Simulation summary

RPBE on r2SCAN+rVV10 geometries predicts that one K atom on free-standing monolayer 1T-PtSe2 with one Pt vacancy (remark: the same calculation in r2SCAN+rVV10 missed its lab check; a much deeper state that heals the lattice may be missing) has a binding energy (at its deepest site, against the free atom, positive if bound) of 2.19 eV and an energy relative to an adatom on the pristine sheet (at its deepest site) of -0.75 eV.

r2SCAN on r2SCAN+rVV10 geometries predicts that a C atom (in C8H21N2Si; bonded to 3 H and C; one of 6 alike) of reacted SiH2(NHtBu)2 (split into C8H21N2Si (on Si and Ti) and H (on Si)) on bare C54-TiSi2(001) (coverage 0.64 per nm²) (remark: the thin slab distorts; the surface is metastable, as it has a lower form; other products may be lower; the hole is probably overscreened in this small cell) has a Bader charge of C (with the core hole, counting its charge) of -1.14 e and an adsorbate's gain of Bader electrons with the core hole (which overstates the charge transfer) of 0.56.

transition-state theory on HSE06-D3(BJ)//r2SCAN+rVV10 with a ωB97M-V cluster correction gives the reaction Si-H* + Sn(NMe2)4 → Si-Sn(NMe2)3* + HNMe2 (ligand exchange on a hydrogen-ended surface) on Si(100)-(2×1), with one H on each dimer atom (1.18 nm² cell) (remark: not checked against measurements) a log10 of the rate constant of crossing the barrier in s⁻¹ (from the adsorbed state, 100 °C) of 3.0, a log10 of the rate constant of crossing the barrier in s⁻¹ (from the adsorbed state, 200 °C) of 5.1, a log10 of the rate constant of crossing the barrier in s⁻¹ (from the adsorbed state, 300 °C) of 6.5 and a log10 of the rate constant of crossing the barrier in s⁻¹ (from the adsorbed state, 400 °C) of 7.4.

PBEsol on rescaled r2SCAN geometries predicts that a suspended (111)-oriented film, 3 nm in thickness, of Mo (space group Im-3m, no. 229) (33 monolayers) (remark: this method missed its lab check on elements' work functions) has a work function of 4.09 eV.

PBE0-D3(BJ)//ωB97X-D3(BJ) predicts that the gas-phase dissociative ionization e⁻ + AlMe2(StBu) → AlMe(StBu) + CH3⁺ + 2 e⁻ (remark: not checked against measurements) has a thermochemical threshold energy at 0 K of 13.30 eV.

r2SCAN predicts that titanium rhodium silicide (TiRhSi) (space group Pnma, no. 62) (r²SCAN meta-GGA geometry, axes labelled c, a, b from longest to shortest) has a product ρλ of resistivity and mean free path (constant mean free path, along a) of 21.3 ×10⁻¹⁶ Ω m², a product ρλ of resistivity and mean free path (constant mean free path, along b) of 14.4 ×10⁻¹⁶ Ω m², a product ρλ of resistivity and mean free path (constant mean free path, along c) of 12.7 ×10⁻¹⁶ Ω m² and a product ρλ of resistivity and mean free path (constant mean free path, from the conductivity's mean over directions) of 15.4 ×10⁻¹⁶ Ω m².

HSE06 gives Lu3Ir2Ge3 (space group Cmcm) (r2SCAN structure, axes a < b < c) a mean Fermi velocity of 6.04 ×10⁵ m/s.

rev-vdW-DF2//r2SCAN+rVV10 gives the reaction HfCp(NMe2)3 → Hf(C5H5)(NMe2)2* + NMe2* (HfCp(NMe2)3 = (cyclopentadienyl)tris(dimethylamido)hafnium) at a full inhibitor layer of (dimethylamino)trimethylsilane (bound by SiMe3(NMe2) → SiC5H14N* + ½ H2; 1.9 per nm²) on clean Ru(0001) (surface cell area 1.57 nm²) (remark: not checked against measurements; the inhibitors move aside, over an unknown barrier) a reaction energy (from the separated reactants to the adsorbed products) of 1.04 eV.

B3LYP-D4/C-PCM gives hydrolytic Ge–N bond scission by H2O in aqueous solution (oxidised germanium nitride surface modelled as a Ge(OH)3-NH2 cluster) (microsolvated by 3 additional waters, in pure water, associative channel) (remark: this method missed its lab check) a Gibbs energy rise at 25 °C (between the two points that set ωB97M-V's barrier) of 36.7 kJ/mol.

RPBE ΔSCF on r2SCAN+rVV10 geometries gives a C atom (in C2H5; bonded to 2 H and C, and to O of the surface) of reacted AlEt3 (split into C4H10Al (on Ir and O) and C2H5 (on O)) on 0.25 ML O(fcc)/Ir(111)-(2×2) (adsorbate coverage of 0.98 per nm²) (remark: not checked against measurements; other products may be lower) a core-level C 1s binding-energy shift (relative to C bonded to 2 H, C and Al in gaseous AlEt3, after adding the adsorbate-free surface's work function) of 1.97 eV.

PBE0-D3(BJ)//ωB97X-D3(BJ) gives dissociative electron ionisation of an isolated BrF2 molecule giving neutral BrF, F⁺ and 2 outgoing electrons (remark: not checked against measurements) a thermochemical threshold energy at 0 K of 18.86 eV.

r2SCAN gives Be incorporated on the Al sublattice (BeAl) in ordered In0.125Al0.875N (space group Cm, no. 8) (ordered alloy, Wyckoff position 4b, coordinated by 4 N at an average distance of 1.89 Å) a unpaired electrons (charge 0) of 1 and a unpaired electrons (charge -1) of 0.0.